Computed values

Formula  Space group  Case  Theory  Remark  Result
ScVIr6  P4/mmm, tetragonal  +1.5% shear, axes [100] and [001]  SCAN+rVV10  -  density of electronic states g(E) within roughly 0.2 eV on either side of the Fermi level 0.705 states/eV per atom
dithallium selenide (Tl2Se)  P-3m1, trigonal  -  DFT (r2SCAN)  -  density of electronic states g(E) within roughly 0.2 eV on either side of the Fermi level 0.036 states/eV per atom; G_Hill 8.47 GPa; VRH Young's modulus 21.88 GPa; elastic constant C11 37.49 GPa; elastic constant C12 12.52 GPa; elastic constant C13 14.70 GPa
ZrTa4Mo  Amm2, orthorhombic  (010) in-plane biaxial strain of +1.5%  WC  -  density of electronic states g(E) within roughly 0.2 eV on either side of the Fermi level 1.324 states/eV per atom
Tl8Al  I4/mmm, tetragonal  in the In8Al lattice  DFT-PBEsol  -  density of electronic states g(E) within roughly 0.2 eV on either side of the Fermi level 0.423 states/eV per atom
Ni2W2Si3Ge  P4mm, tetragonal  +4.5% shear, axes [100] and [001]  r²SCAN+SOC  -  density of electronic states g(E) within roughly 0.2 eV on either side of the Fermi level 0.672 states/eV per atom
Mg2CdY3Cu3  Amm2, orthorhombic  (001) in-plane biaxial strain of -0.75%  HISS  -  density of electronic states g(E) within roughly 0.2 eV on either side of the Fermi level 0.609 states/eV per atom; total energy per atom referenced to zero strain 0.823 meV/atom; mean in-plane stress σ∥ (positive = tensile) -0.782 GPa
Ta3Ru  P4/mmm  +1.5% biaxial strain in the (001) plane  DFT-PBEsol  -  density of electronic states g(E) within roughly 0.2 eV on either side of the Fermi level 0.460 states/eV per atom; average electron speed at the Fermi level 5.313 10⁵ m/s; total energy per atom referenced to zero strain 9.142 meV/atom; mean in-plane stress σ∥ (positive = tensile) 5.807 GPa
CaGe2P2  R-3m  +0.8% biaxial strain in the (0001) plane  r²SCAN-L  -  density of electronic states g(E) within roughly 0.2 eV on either side of the Fermi level 0.057 states/eV per atom
Sc6SiC  P2/m, monoclinic  -  DFT (r2SCAN)  doubtful: the average over energy may be far from the value at the Fermi level itself, and can even change the other way  density of electronic states g(E) within roughly 0.2 eV on either side of the Fermi level 1.119 states/eV per atom
Hf2Sn  I4/mmm, tetragonal  (001) in-plane biaxial strain of +1.5%  hybrid DFT (HSE06)  doubtful: the average over energy may be far from the value at the Fermi level itself, and can even change the other way  density of electronic states g(E) within roughly 0.2 eV on either side of the Fermi level 0.303 states/eV per atom
Ta2MoS4Se2  P3m1, trigonal  -  rev-vdW-DF2  -  density of electronic states g(E) within roughly 0.2 eV on either side of the Fermi level 0.608 states/eV per atom
Cu3CS4  I-42m, tetragonal  +1% axial strain along [001] at fixed cross-section  hybrid DFT (HSE06)  doubtful: the average over energy may be far from the value at the Fermi level itself, and can even change the other way  density of electronic states g(E) within roughly 0.2 eV on either side of the Fermi level 0.572 states/eV per atom
In2Al2PAs3  Cmmm, orthorhombic  -  PBEsol+D3  -  density of electronic states g(E) within roughly 0.2 eV on either side of the Fermi level 0.477 states/eV per atom
CeZnGe  P6_3/mmc, hexagonal  -  DFT-PBEsol  -  density of electronic states g(E) within roughly 0.2 eV on either side of the Fermi level 2.648 states/eV per atom; spin polarization ratio near the Fermi energy 64.12 %; G_Hill 62.47 GPa; VRH Young's modulus 148.1 GPa; elastic constant C11 184.4 GPa; elastic constant C12 41.48 GPa
TiNb2Si2  P4/mbm  -  DFT-PBEsol  -  density of electronic states g(E) within roughly 0.2 eV on either side of the Fermi level 0.283 states/eV per atom
BaYMn4P4  P4/mmm, tetragonal  under an applied pressure of 1.5 GPa  DFT (LDA)  -  density of electronic states g(E) within roughly 0.2 eV on either side of the Fermi level 0.883 states/eV per atom; spin polarization ratio near the Fermi energy -14.69 %; highest spin magnetic moment among all atomic sites 0.390 μB
TaAsTe  P4/nmm  -  DFT (r2SCAN)  -  density of electronic states g(E) within roughly 0.2 eV on either side of the Fermi level 0.576 states/eV per atom
V2IrRh  Cmmm, orthorhombic  +5.4% shear, axes [100] and [001]  v2-sregTM  -  density of electronic states g(E) within roughly 0.2 eV on either side of the Fermi level 0.647 states/eV per atom
La4NiPt3Sn2  Cm, monoclinic  (010) in-plane biaxial strain of +1%  DFT (r2SCAN)  -  density of electronic states g(E) within roughly 0.2 eV on either side of the Fermi level 0.634 states/eV per atom; total energy per atom referenced to zero strain 1.569 meV/atom; mean in-plane stress σ∥ (positive = tensile) 1.038 GPa
ZrTaSe4  C2/m, monoclinic  -  rev-vdW-DF2  -  density of electronic states g(E) within roughly 0.2 eV on either side of the Fermi level 0.376 states/eV per atom
Nb8Ta  I4/mmm, tetragonal  -  DFT (r2SCAN)  -  density of electronic states g(E) within roughly 0.2 eV on either side of the Fermi level 1.437 states/eV per atom
Lu2Pd3ZnSi4  P-4m2  -  hybrid DFT (HSE06)  doubtful  density of electronic states g(E) within roughly 0.2 eV on either side of the Fermi level 0.258 states/eV per atom
Hf5Te4  I4/m  +1% biaxial strain in the (001) plane, other dimensions held  BLYP  -  density of electronic states g(E) within roughly 0.2 eV on either side of the Fermi level 0.579 states/eV per atom
Al4Fe2IrRh  P4/mmm, tetragonal  -  N12  -  density of electronic states g(E) within roughly 0.2 eV on either side of the Fermi level 0.657 states/eV per atom